Simulation summary

We ran PBEsol on r2SCAN+rVV10 geometries on SrZrO3 (perovskite, 8 f.u.) with 1 Y-for-Zr and 1 Ta-for-Zr substitutions (minimum-energy configuration among those sampled, fully optimized, P-1 symmetry, a ≤ b ≤ c in pseudocubic notation) (remark: not checked against measurements) and found that its mean Born effective charge of O along a is -2.77 e, its mean Born effective charge of O along b is -2.78 e and its mean Born effective charge of O along c is -2.79 e.
When perovskite CaTiO3 with 1 Ca replaced by Bi and 1 Ti by Sc in a supercell of 8 formula units (one SQS realization, zero-stress geometry, s.g. P1, a ≤ b ≤ c in pseudocubic notation) is calculated with PBEsol on r2SCAN+rVV10 geometries (remark: not checked against measurements), the mean Born effective charge of O along a is -3.01 e, the mean Born effective charge of O along b is -3.01 e and the mean Born effective charge of O along c is -3.02 e.
When Zn-substituted rutile TiO2 with interstitial hydrogen (16-f.u. supercell, 1 Zn_Ti, 2 H_i) (lowest-energy configuration found, zero stress, space group P-1, axes of the ideal rutile cell with a ≤ b) is calculated with PBEsol on r2SCAN+rVV10 geometries (remark: not checked against measurements; the rutile cell can't hold a distortion that may lower it), the mean Born effective charge of O along a is -2.86 e, the mean Born effective charge of O along b is -2.92 e, the mean Born effective charge of O along c is -3.52 e, the mean Born effective charge of H along a is 0.76 e, the mean Born effective charge of H along b is 0.60 e and the mean Born effective charge of H along c is 0.47 e.